4H-SiC (P63mc, #186), Co incorporated on the Si sublattice, at the h site of Si, total magnetic moment 1 μ_B for q = 0 and 2 μ_B for q = -1, metastable configuration for q = -1 | r2SCAN meta-GGA (remark: such energies were too low in their lab check) | vertical PL energy, conduction band electron captured by the defect at q = 0 1.01 eV | E_opt (vertical), electron photoionization to the conduction band from charge -1 1.67 eV | Eem for hole capture at q = -1 (vertical, if radiative) 0.94 eV | vertical hole photoionization energy of the defect in charge state 0 1.60 eV
baddeleyite-type HfO2, N incorporated on the O sublattice, O sublattice position coordinated by 3 Hf atoms, mean separation 2.08 Å, total spin magnetization 0 μB (charge state +3), 1 μB (charge state +2), metastable state of the +2 defect | HISS (remark: one charge is never the lowest (negative U); a lower electronic state was found; such values missed their lab check) | vertical PL energy, conduction band electron captured by the defect at q = +3 0.32 eV
α-GaN, Mn incorporated on the Ga sublattice, total spin moment of 2 μB in the +2 charge state and 3 μB in the +1 charge state | HSE06 hybrid DFT (remark: such energies were too low in their lab check) | vertical PL energy, conduction band electron captured by the defect at q = +2 1.99 eV | vertical hole photoionization energy of the defect in charge state +2 1.22 eV
monoclinic ZrO2 (P21/c, #14), Os incorporated on the Zr sublattice, total spin moment of 1 μB in the +3 charge state and 2 μB in the +2 charge state | HISS (remark: such values missed their lab check) | vertical PL energy, conduction band electron captured by the defect at q = +3 4.30 eV
beta-Si3N4 (P63/m), interstitial Ir, net spin 1 μB at charge 0 and 0 μB at charge -1 | HSE06 hybrid DFT (remark: such energies were too low in their lab check) | vertical PL energy, conduction band electron captured by the defect at q = 0 1.08 eV | E_opt (vertical), electron photoionization to the conduction band from charge -1 4.00 eV | Eem for hole capture at q = -1 (vertical, if radiative) 1.76 eV | vertical hole photoionization energy of the defect in charge state 0 4.68 eV
α-Al2O3, Ir incorporated on the Al sublattice, total spin moment of 1 μB in the -1 charge state and 2 μB in the -2 charge state | DD-r2SCAN (remark: one charge is never the lowest (negative U); the spin is unsure; such values missed their lab check) | vertical PL energy, conduction band electron captured by the defect at q = -1 0.18 eV | E_opt (vertical), electron photoionization to the conduction band from charge -2 4.07 eV | Eem for hole capture at q = -2 (vertical, if radiative) 6.07 eV | vertical hole photoionization energy of the defect in charge state -1 9.97 eV
InGaZnO4 (P2/m, #10), pair made of Si incorporated on the Ga sublattice and a vacancy on the O sublattice, cations ordered, O site, first shell of 2 Ga + 2 Zn with mean distance 1.99 Å, m_tot = 1 μB at q = +2 and 0 μB at q = +1, metastable (not lowest-energy) state at q = +2 | DD-r2SCAN (remark: one charge is never the lowest (negative U); the pair isn't bound at some charges; such values missed their lab check) | vertical PL energy, conduction band electron captured by the defect at q = +2 0.48 eV | E_opt (vertical), electron photoionization to the conduction band from charge +1 3.11 eV | Eem for hole capture at q = +1 (vertical, if radiative) 0.97 eV | vertical hole photoionization energy of the defect in charge state +2 3.61 eV
wurtzite AlN (P63mc, #186), Si incorporated on the N sublattice, total spin moment of 1 μB in the +4 charge state and 2 μB in the +3 charge state | r2SCAN meta-GGA (remark: it has rearranged away from the named sites; one charge is never the lowest (negative U); a lower electronic state was found; an unsure charge correction; such energies were too low in their lab check) | vertical PL energy, conduction band electron captured by the defect at q = +4 2.48 eV | vertical hole photoionization energy of the defect in charge state +4 2.42 eV